Computed values

[LAK on r2SCAN geometries] low-density amorphous structure of InGaZnO₄ at 5.53 grams per cubic centimetre, Zn atom (bonded to 4 O; 3.46 Å from the defect) at an O vacancy holding one H (charge +1; as H on metal; the missing O was bonded to 2 In and 1 Zn; nearest metals In at 1.9 Å, In at 2.0 Å, In at 3.2 Å, Zn at 3.4 Å and In at 3.4 Å) (remark: such values missed their lab check; a learned potential made the glass; includes a lasting rearrangement of the glass): quadrupole coupling C_Q of ⁶⁷Zn = -32.5 MHz